{"compound": "tetragonal ThOs2Si2", "space_group": "#139", "system": "uniaxial strain ∥ [001]: -1.5%", "method": "optB88-vdW", "computed band-gap energy [eV]": 0.00}